DFT results

compound, space group, system, functional, remark, result
Mg3Y3CuZn2, P-62m, "(10-10) surface plane, 6.4 Å thick film", r2SCAN+SOC, -, E_vac − E_F 3.00 eV
YbBr2, Pbca, "(010) surface plane, 13.5 Å thick film", MACE-MPA-0 (machine-learned potential), -, specific surface energy 0.33 J/m2
α-cristobalite SiO2, -, "Nb-for-Si substitution, x_Nb = 12.5%", r2SCAN, -, total spin magnetic moment of the cell 1 μB; largest atomic spin magnetic moment 0.426 μB
Hf5Fe2Au, I4/mcm, "neutral Fe on the Au site, 32-atom supercell, elemental reference states", mBEEF, doubtful: it includes the strain energy of another functional's geometry, defect formation energy 2.38 eV
Y2Pd2Cu3, C2/m, "(100) surface plane, 8.9 Å thick film", r2SCAN, -, specific surface energy 1.31 J/m2
Ag3PSe4, Pmn21, "Sn-for-Ag substitution (site 1 of 2), substituted fraction x = 1/12", PBEsol, -, substitutional energy 0.03 eV
YTaN2O, Pnma, -, MACE-MPA-0 (machine-learned potential), -, volume per atom 12.6 Å³ per atom
Sr4SnP, P4/mmm, "neutral vacant P site, calculated in a cell of 24 atoms", HSE06, -, DOS near E_F (about ±0.4 eV) 0.423 states/eV per atom
Li2Pb2S3, C2/m, -, PBEsol, -, ΔH_f -0.87 eV atom⁻¹
Co3Ni3Si4, Pmm2, -, r2SCAN, -, a 3.787 Å; cell parameter along the b axis 4.745 Å; c lattice constant 6.540 Å
V3S4, P63/m, "Mo substituting for V, 1 in 12", PBEsol, -, substitutional energy 0.81 eV
Ba2CoN2, C2/m, "(010) surface plane, 5.6 Å thick film", PBEsol+DMFT, -, calculated E_g 0.00 eV
NbCuAl, I4mm, "neutral H at an interstitial site, calculated in a cell of 27 atoms", HSE12s, -, DOS near E_F (about ±0.4 eV) 0.287 states/eV per atom
CsI2Br, Pnma, -, HSE06, -, volume per atom 47.5 Å³ per atom
TeAsCl, Cmc21, -, rVV10, -, conduction-band effective mass 0.21 m_e
In4AlAs3Sb2, R3m, "(11-20) surface, 8.7 Å film", optPBE-vdW, -, calculated minimum vertical band gap 0.856 eV
LaCu2InO4, P-3m1, "(11-20) surface plane, 3.6 Å thick film", HSE12s+SOC, -, valence band maximum below the vacuum level 5.20 eV
h-Fe3O4, Cmcm, "C-for-O substitution (site 2 of 3), substituted fraction x = 1/24", HSE06, -, DOS near E_F (about ±0.4 eV) 0.001 states/eV per atom; total spin magnetic moment of the cell 6 μB; largest atomic spin magnetic moment 4.127 μB
ordered GaTe0.375Se0.375S0.25, Cm, "neutral vacant Ga site (site 5 of 8), 32-atom supercell, elemental reference states", HSE06+D3(BJ), doubtful: it includes the strain energy of another functional's geometry, defect formation energy 2.59 eV
ordered Cs0.5K0.5NaTe, P-3m1, "(10-10) surface plane, 13.9 Å thick film", sX-LDA, -, calculated E_g 1.53 eV
La3Al4, Immm, -, SG4, -, volume per atom 26.7 Å³ per atom
Co6BSi2, P-62m, "neutral vacant Si site, 27-atom supercell, elemental reference states", MACE-MPA-0 (machine-learned potential), -, defect formation energy 2.65 eV
La9ScSn2, P4/mmm, "Ga-for-Sn substitution, substituted fraction x = 1/4", HSE06, doubtful: it includes the strain energy of another functional's geometry, substitutional energy 0.95 eV
ordered InP0.8Sb0.2, -, "(010)-cut slab, parent-cubic {110} orientation, with a thickness of about 11 Å", HSE06, -, electron affinity (EA) 3.99 eV
Mg3Y4Bi, R-3m, "(11-20) surface plane, 10.6 Å thick film", PBEsol, -, DOS near E_F (about ±0.2 eV) 1.063 states/eV per atom
TlInSb4, P6/mmm, "neutral In on the Tl site, 36-atom supercell, elemental reference states", PBEsol, -, defect formation energy 0.12 eV
RuAuZn2, P4/mmm, "neutral Au-on-Zn antisite, 32-atom cell, from the pure elements", HSE06, doubtful: it includes the strain energy of another functional's geometry, defect formation energy 1.63 eV
In4Al2P3As3, P3m1, "Si substituting for Al (site 1 of 2), 1 in 8", r2SCAN, -, a 4.155 Å; c lattice constant 20.27 Å; average bond length at the dopant site (4 nearest neighbors) 2.469 Å; ΔV_atom/V_atom 0.189 %
VMoMnFeAl, R3m, -, SevenNet-0 (machine-learned potential), -, bulk modulus B_0 167 GPa
Nb2FePtSn2, Fdd2, "P substituting for Sn, 1 in 8", r2SCAN, -, a 8.599 Å; cell parameter along the b axis 8.607 Å; c lattice constant 12.03 Å; average bond length at the dopant site (10 nearest neighbors) 2.778 Å; ΔV_atom/V_atom -1.895 %
V2Ru, P-3m1, "(10-10) surface plane, 10.9 Å thick film", r2SCAN+D3(BJ)-ATM+SOC, -, E_vac − E_F 4.19 eV
Sr5Ca2, C2/c, "(001) surface plane, 15.9 Å thick film", r2SCAN, -, DOS near E_F (about ±0.2 eV) 1.377 states/eV per atom